First-principles data

Formula	Functional	Work of separation [J/m²]	Work of adhesion (at most twice the metal's surface energy) [J/m²]	Contact angle [degrees]	Spacing [Å]
Re(0001) on a Ta2C(0001) (anti-CdI2 type) substrate	r2SCAN+rVV10	5.76	5.76	37.3	2.37